DFT results

r2SCAN meta-GGA gives Cu17AlP9 in I-4m2 a magnetic moment of 0.00 μB per atom.
r2SCAN+rVV10 gives Hf4Ge5Se5 in I4/mmm a magnetic moment of 0.00 μB per atom.
r2SCAN+rVV10 gives Cd2Sb3I in C2/c a magnetic moment of 0.00 μB per atom.
HSE06+D3 predicts that BaCsKO$_2$ in P2$_1$2$_1$2$_1$ has a magnetic moment of 0.00 μB per atom.
r2SCAN meta-GGA gives Ag$_2$BiO$_4$ in P4$_3$ a magnetic moment of 0.00 μB per atom.
HSE06 hybrid DFT predicts that lithium niobate-type magnesium titanium trioxide has a magnetic moment of 0.00 μB per atom.
r2SCAN meta-GGA gives Na$_9$O$_7$P in I4/m a magnetic moment of 0.00 μB per atom.
r2SCAN meta-GGA gives LuScCl6 in R-3 a magnetic moment of 0.00 μB per atom.
r2SCAN meta-GGA gives CaMnSi in P4/nmm a magnetic moment of 0.00 μB per atom.
r2SCAN+U predicts that FeO$_4$Zn$_3$ in Pmn2$_1$ has a magnetic moment of 0.00 μB per atom.
HSE06 hybrid DFT predicts that GaAlO3 in P2/c has a magnetic moment of 0.00 μB per atom.
r2SCAN meta-GGA predicts that AgCuCdSiSe4 in I-4 has a magnetic moment of 0.00 μB per atom.
r2SCAN+U gives CdF$_8$Ni$_3$ in R$\bar{3}$ (remark: the magnetic order is undecided) a magnetic moment of 0.17 μB per atom.
r2SCAN meta-GGA predicts that CoRu$_{15}$Si$_{16}$ in Fm$\bar{3}$m has a magnetic moment of 0.00 μB per atom.
r2SCAN meta-GGA predicts that Al$_8$LaTh$_3$ in Pmmn (remark: the magnetic order is undecided) has a magnetic moment of 0.02 μB per atom.
r2SCAN meta-GGA predicts that Hf26Ta4W2C19N13 in P4/mmm has a magnetic moment of 0.00 μB per atom.
r2SCAN meta-GGA predicts that Nb$_{13}$O$_{33}$Tl in Pmmm has a magnetic moment of 0.00 μB per atom.
r2SCAN meta-GGA gives Fe2PdAu in P4mm a magnetic moment of 1.59 μB per atom.
r2SCAN meta-GGA gives AsCsCuRb in Pmn2$_1$ a magnetic moment of 0.00 μB per atom.
r2SCAN meta-GGA gives Ge$_2$OsSi$_{10}$Th$_3$Y$_4$ in Pm a magnetic moment of 0.00 μB per atom.
r2SCAN meta-GGA gives Ba2In2Ta2O9 in P-3m1 a magnetic moment of 0.00 μB per atom.
r2SCAN meta-GGA predicts that B$_3$Os$_2$ in P$\bar{6}$m2 has a magnetic moment of 0.00 μB per atom.
r2SCAN+D4 predicts that CdI2-type germanium ditelluride has a magnetic moment of 0.00 μB per atom.
r2SCAN+rVV10 predicts that BiCs$_4$NbO$_3$Rb in Cmc2$_1$ has a magnetic moment of 0.00 μB per atom.
r2SCAN meta-GGA gives Cs$_3$N$_8$Si$_2$W$_2$ in P$\bar{4}$m2 (remark: the magnetic order is undecided) a magnetic moment of 0.06 μB per atom.
r2SCAN meta-GGA predicts that SrSO4 in Cmcm has a magnetic moment of 0.00 μB per atom.
r2SCAN meta-GGA predicts that MoAlB MAB phase in Cmcm has a magnetic moment of 0.00 μB per atom.
DFT (PBEsol) gives Li$_2$N$_8$Sc$_2$Zr$_5$ in P3m1 a magnetic moment of 0.00 μB per atom.
r2SCAN meta-GGA gives Mg2TaIr2 in I4/mmm a magnetic moment of 0.00 μB per atom.
r2SCAN meta-GGA predicts that As$_4$CsIr$_4$LaRu$_4$Si$_4$Sr$_2$ in P4/mmm has a magnetic moment of 0.00 μB per atom.
r2SCAN+U+rVV10 gives BF$_5$Ni in C2/c a magnetic moment of 0.00 μB per atom.
r2SCAN meta-GGA predicts that CuO$_4$Pt$_3$ in Pm$\bar{3}$n (remark: the magnetic order is undecided) has a magnetic moment of 0.02 μB per atom.